DFT results

Cu (111), bare, reaction RuO4 → RuO3* + O* at a full inhibitor layer of isopropanol (bound by iPrOH → C3H7O* + ½ H2; 3.4 per nm²), 1.48 nm² cell | r2SCAN+rVV10 (remark: the inhibitors move aside, over an unknown barrier) | reacting Ru–O bond distance at the saddle point 2.47 angstrom | reacting Ru–Cu bond distance at the saddle point 2.86 angstrom | reacting O–Cu bond distance at the saddle point 1.95 angstrom
low-cristobalite SiO2(101) carrying 4.9 single (non-geminal) silanols per nm², reaction Ru(tmm)(CO)3 → Ru(tmm)(CO)2* + CO (Ru(tmm)(CO)3 = tricarbonyl(trimethylenemethane)ruthenium) at a full inhibitor layer of (dimethylamino)trimethylsilane (bound by SiMe3(NMe2) + H* → SiC3H9* + C2H7N; 2.5 per nm²), 1.63 nm² cell | r2SCAN+rVV10 | reacting Ru–O bond distance at the saddle point 2.70 angstrom | reacting Ru–C bond distance at the saddle point 2.63 angstrom